{"compound": "Ca3In2As4", "space_group": "C2/c", "method": "r2SCAN+rVV10", "electrons per atom (filled shells, In 5s)": 1.0, "band centre from the valence band top (filled shells, In 5s) [eV]": -6.72, "electrons per atom (filled shells, In 5p)": 1.9, "electrons per atom (filled shells, As 4s)": 1.6, "band centre from the valence band top (filled shells, As 4s) [eV]": -10.55, "electrons per atom (filled shells, As 4p)": 4.4}
{"compound": "Ga3AgPd4La2", "space_group": "P-4m2, #115", "method": "r²SCAN", "electrons per atom (filled shells, La 5d)": 1.9, "band centre from the Fermi level (filled shells, La 5d) [eV]": -2.50, "electrons per atom (filled shells, La 4f)": 0.2, "band centre from the Fermi level (filled shells, La 4f) [eV]": -1.93, "electrons per atom (filled shells, Pd 4d)": 9.3, "band centre from the Fermi level (filled shells, Pd 4d) [eV]": -3.33}
{"compound": "RbGe3NbO9", "space_group": "P-6c2", "method": "r²SCAN", "electrons per atom (filled shells, Nb 4d)": 2.5, "band centre from the valence band top (filled shells, Nb 4d) [eV]": -3.48, "electrons per atom (filled shells, O 2p)": 5.0, "band centre from the valence band top (filled shells, O 2p) [eV]": -2.18}
{"compound": "Rb2MgPu2S6", "space_group": "C2/m", "method": "r2SCAN+rVV10", "electrons per atom (filled shells, Rb 4p)": 6.0, "band centre from the valence band top (filled shells, Rb 4p) [eV]": -10.52, "electrons per atom (filled shells, Pu 6d)": 2.4, "electrons per atom (filled shells, Pu 5f)": 5.0, "band centre from the valence band top (filled shells, Pu 5f) [eV]": -1.31, "electrons per atom (filled shells, S 3p)": 4.7}
{"compound": "Zn3Au6Sr", "space_group": "P2_1/c, #14", "method": "r²SCAN", "electrons per atom (filled shells, Au 5d)": 9.8, "band centre from the Fermi level (filled shells, Au 5d) [eV]": -4.66, "electrons per atom (filled shells, Zn 3d)": 10, "band centre from the Fermi level (filled shells, Zn 3d) [eV]": -7.68}
{"compound": "GaFe2Sc2", "space_group": "Immm, #71", "method": "r²SCAN", "electrons per atom (filled shells, Sc 3d)": 1.9, "band centre from the Fermi level (filled shells, Sc 3d) [eV]": -1.76, "electrons per atom (filled shells, Fe 3d)": 6.8, "band centre from the Fermi level (filled shells, Fe 3d) [eV]": -2.16, "electrons per atom (filled shells, Ga 4s)": 1.3, "band centre from the Fermi level (filled shells, Ga 4s) [eV]": -7.03}
{"compound": "BiNa2K4P", "space_group": "P-6m2, #187", "method": "r2SCAN+rVV10", "electrons per atom (filled shells, K 3p)": 6.0, "band centre from the valence band top (filled shells, K 3p) [eV]": -14.91, "electrons per atom (filled shells, Bi 6s)": 1.8, "band centre from the valence band top (filled shells, Bi 6s) [eV]": -9.29, "electrons per atom (filled shells, Bi 6p)": 4.8, "band centre from the valence band top (filled shells, Bi 6p) [eV]": -0.67}
{"compound": "Co10Ge3O16", "space_group": "R-3m, #166", "method": "r2SCAN+U", "electrons per atom (filled shells, O 2p)": 5.2, "band centre from the valence band top (filled shells, O 2p) [eV]": -3.72}
{"compound": "Ga2MgBr8", "space_group": "C2/m, #12", "method": "r2SCAN+rVV10", "electrons per atom (filled shells, Ga 4s)": 1.0, "band centre from the valence band top (filled shells, Ga 4s) [eV]": -7.12, "electrons per atom (filled shells, Ga 4p)": 1.6, "electrons per atom (filled shells, Br 4p)": 5.4, "band centre from the valence band top (filled shells, Br 4p) [eV]": -1.51}
{"compound": "In2Nb3ZrC2", "space_group": "P3m1, #156", "method": "r²SCAN", "electrons per atom (filled shells, In 5p)": 2.2, "band centre from the Fermi level (filled shells, In 5p) [eV]": -3.09, "electrons per atom (filled shells, C 2p)": 3.2, "band centre from the Fermi level (filled shells, C 2p) [eV]": -4.40}
{"compound": "Cu2Ni5La4", "space_group": "P2/m, #10", "method": "r²SCAN", "electrons per atom (filled shells, Cu 3d)": 9.7, "band centre from the Fermi level (filled shells, Cu 3d) [eV]": -3.17}
{"compound": "VUB4", "space_group": "Pbam, #55", "method": "r²SCAN", "electrons per atom (filled shells, U 6d)": 2.8, "band centre from the Fermi level (filled shells, U 6d) [eV]": -4.05, "electrons per atom (filled shells, U 5f)": 2.8, "band centre from the Fermi level (filled shells, U 5f) [eV]": -1.01, "electrons per atom (filled shells, V 3d)": 3.7, "band centre from the Fermi level (filled shells, V 3d) [eV]": -2.22}